Calculated properties

Q: What does HSEsol give for a slab cut parallel to the (001) plane of SiO₂ (ca. 9 Å thick, outermost oxygen exchanged for sulfur)?
A: The EA is 3.85 eV.

Q: What does PW91 give for the (100) surface of Ga2Al3P3As2 in Imm2 (4.0 Å film)?
A: The EA is 3.69 eV.

Experimentally, In2O3 (Ia-3) has an electron affinity of 4.3 eV.
Q: What does rVV10 give for rhombohedral In₂O₃(0001) surface (12.1 Å thick film)?
A: The EA is 5.14 eV.

Q: What does DFT-PBEsol give for a neutral Mo vacancy in a sheet of MoS2 (36-atom cell)?
A: The EA is 5.57 eV.

Task: estimate the DFT-PBEsol result for quartz-type GeO₂(0001) surface (7.6 Å thick film).
Answer: EA 5.56 eV

Task: estimate the PW91 result for Bi₂O₂Se(100) surface in #139 (7.7 Å thick film).
Answer: EA 3.41 eV

Q: What does HSE06@PBE give for the (010) surface of Ga3AlAs4 in Cm (10.2 Å film)?
A: The EA is 3.67 eV.

Task: estimate the optB88-vdW result for the (100) surface of LiC in Immm (9.1 Å film).
Answer: EA 2.72 eV

Task: estimate the DFT-PBEsol result for ordered Ge₀.₇₅Sn₀.₂₅(10-10) surface in #164 (d_slab = 10.8 Å, hydrogen termination).
Answer: EA 4.01 eV

Q: What does hybrid DFT (HSE06) give for GaInAsSb(11-20) surface in #156 (4.4 Å thick film)?
A: The EA is 3.43 eV.

Q: What does PBE+D3 give for Si₂GeN₄(010) surface in #11 (7.5 Å thick film)?
A: The EA is 4.94 eV.

Q: What does DFT-PBE give for a sheet of BiSbSeS2 (remark: doubtful)?
A: The EA is 5.14 eV.

Q: What does DFT-PBEsol give for the (100) surface of In3Ga2As4Sb in Imm2 (6.4 Å film)?
A: The EA is 4.66 eV.

Task: estimate the DFT-PBE result for a freestanding sheet of HfNBr in #59 (2L).
Answer: EA 3.97 eV

Q: What does DFT-PBEsol give for Bi-I(0001) surface (3.9 Å thick film)?
A: The EA is 4.22 eV.

Q: What does DFT (r2SCAN) give for ordered AlP₀.₈As₀.₂(100) surface in #44 (7.8 Å thick film)?
A: The EA is 4.20 eV.

Task: estimate the PBEsol+D3(BJ) result for a freestanding sheet of ordered InSe₀.₅S₀.₅ in #8 (2L) (remark: doubtful).
Answer: EA 4.61 eV

Task: estimate the DFT (LDA) result for a freestanding sheet of ScSbSe₂Te in #160 (layer number N = 1) (remark: doubtful).
Answer: EA 4.91 eV

Task: estimate the PBE+D3(BJ) result for NaAg₂SbS₄(100) surface in #121 (9.1 Å thick film).
Answer: EA 4.25 eV

Q: What does DFT-PBEsol give for the (11-20) surface of MgZnSe2 in R3m (8.2 Å film)?
A: The EA is 3.72 eV.

Task: estimate the DFT-PBE result for MgSiO₃(100) surface in #12 (6.3 Å thick film).
Answer: EA 2.90 eV

Task: estimate the DFT-PBE result for the (11-20) surface of RbLuSe2 in R-3m (8.3 Å film).
Answer: EA 2.30 eV

Task: estimate the DFT-PBE result for Li₂HfO₃(010) surface in #15 (13.4 Å thick film).
Answer: EA 2.30 eV

Task: estimate the SCAN result for a slab cut parallel to the (110) plane of SrS (ca. 8 Å thick, outermost strontium exchanged for barium).
Answer: EA 1.13 eV